P3121 Se(10-10) on Fm-3m CaF2(111) / r2SCAN+rVV10 with HSE06 band edges / VBM of Se relative to CaF₂ 4.03 eV / CBM of Se relative to CaF₂ -3.89 eV
amorphous SiO₂/Al₃Ir interface / r2SCAN (remark: a learned potential made the glass) / effective work function 3.89 eV / work function of the separated electrode 4.11 eV / work of separation W_sep without relaxation 0.915 J/m^2
Sr₃P₂O₈(01-12) (R-3m) deposited on AlSb(110) (F-43m) / r2SCAN+rVV10 with HSE06 band edges / VBM of Sr₃P₂O₈ relative to AlSb -3.36 eV / CBM of Sr₃P₂O₈ relative to AlSb 2.62 eV
I41/amd Mg2NF(001) on R-3m Ba2NF(10-14) / r2SCAN+rVV10 / interfacial work of separation 1.41 J/m^2 / smallest cross-interface atomic separation 2.10 Å / dipole potential step across the interface 0.980 eV
Ag₃Sn(100) (Pmmn) on a Pr₂O₂Se(01-11) (P-3m1) substrate / r2SCAN+rVV10 / smallest cross-interface atomic separation 2.19 Å / dipole potential step across the interface 1.12 eV
MgF₂(110) covered by Cu(001) / r2SCAN+rVV10 / film–substrate separation 2.03 Å
P63/mmc NbSe2(0001) on P63/mmc Co(0001) / r2SCAN+rVV10 / smallest cross-interface atomic separation 2.35 Å
TiSi(210) (Pnma) on a Ta(100) (Im-3m) substrate / r2SCAN+rVV10 / interfacial work of separation 3.54 J/m^2 / smallest cross-interface atomic separation 2.45 Å / work function difference (TiSi minus Ta) 0.498 eV
AuZn(100) (Pm-3m) on a BaTiO₃(100) (P4mm) substrate / r2SCAN+rVV10 (remark: this method failed a lab check: work of separation) / interfacial work of separation 1.28 J/m^2
monolayer PbO stacked on monolayer SnSe₂ / HSE06 with r2SCAN's spin-orbit shift (remark: unreliable, as it has next to no gap) / calculated energy gap of SnSe₂ 1.45 eV / calculated energy gap of PbO 3.56 eV
CaMg₂Sb₂(0001) (P-3m1) deposited on Li₂Se(110) (Fm-3m), lattice match 3 / r2SCAN+rVV10 with HSE06 band edges / VBM of CaMg₂Sb₂ relative to Li₂Se 1.59 eV / CBM of CaMg₂Sb₂ relative to Li₂Se -0.913 eV
monolayer In2Se3-tet stacked on monolayer SnS / r2SCAN+rVV10 with HSE06 band edges (remark: this method failed a lab check: barrier for holes) / VBM of SnS relative to In₂Se₃-tet 0.383 eV
NiSi(001) (Pnma) on a ScAlN₂(010) (Pmc2₁) [wurtzite (10-10)] substrate / r2SCAN+rVV10 (remark: this method failed a lab check: work of separation) / interfacial work of separation 3.79 J/m^2
CdSe(110) (F-43m) on a BaSe(100) (Fm-3m) substrate / r2SCAN+rVV10 / interfacial work of separation 0.402 J/m^2 / smallest cross-interface atomic separation 2.74 Å / dipole potential step across the interface 1.66 eV
monolayer GeS on TaSe2 / r2SCAN+rVV10 / ideal work of separation (unrelaxed) 0.313 J/m^2 / vertical separation dz at the interface 3.22 Å / contact work function 5.59 eV / vacuum level shift on adding the 2D layer -0.271 eV
KYS₂(10-14) (R-3m) deposited on BaAgP(11-20) (P6₃/mmc) / r2SCAN+rVV10 with HSE06 band edges / VBM of KYS₂ relative to BaAgP -2.03 eV / CBM of KYS₂ relative to BaAgP 0.483 eV
Pt(110) (Fm-3m) on a La₂O₃(0001) (P-3m1) substrate, lattice match 3 / r2SCAN+rVV10 (remark: this method failed a lab check: work of separation) / interfacial work of separation 1.58 J/m^2
NbN(10-10) (P-6m2) on a BaPd(010) (Cmcm) substrate / r2SCAN+rVV10 / interfacial work of separation 1.37 J/m^2 / smallest cross-interface atomic separation 2.78 Å / work function difference (NbN minus BaPd) 3.43 eV
Ca₂Hg (space group #62) / r2SCAN / energy liberated by reaction with solid Al 0.48 eV per Al atom / first-step mass gain due to Al uptake 9.6 %
GaAs/AlAs on Al0.8125Ga0.1875As(001) / HSE06 + spin-orbit coupling / CBM of AlAs relative to GaAs 0.112 eV / VBM of GaAs relative to AlAs 0.601 eV / calculated energy gap of GaAs 1.28 eV / calculated energy gap of AlAs 1.99 eV [lab value: the interface of GaAs with AlAs: conduction band offset = 0.29 eV (AlAs's edge is the higher, 300 K), valence band offset = 0.45 eV (GaAs's edge is the higher)]
SrSe(100) (Fm-3m) on a SrO(100) (Fm-3m) substrate / r2SCAN+rVV10 / interfacial work of separation 0.455 J/m^2 / smallest cross-interface atomic separation 2.53 Å / dipole potential step across the interface 0.986 eV
ThP(100) (Fm-3m)/AlF₃(11-20) (R-3c) contact / r2SCAN+rVV10 with HSE06 band edges (remark: this method failed a lab check: a barrier's change between two metals on one substrate) / electron barrier height 1.91 eV / hole barrier height 8.84 eV
Cs₂S₃(110) (Cmc2₁) deposited on InSe(0001) (P6₃/mmc) / r2SCAN+rVV10 with HSE06 band edges / VBM of Cs₂S₃ relative to InSe 0.902 eV / CBM of Cs₂S₃ relative to InSe 2.20 eV
InAs(110) (F-43m) on a CaTiO₃(100) (Pnma) substrate / r2SCAN+rVV10 / interfacial work of separation 0.305 J/m^2 / smallest cross-interface atomic separation 1.85 Å / dipole potential step across the interface 0.219 eV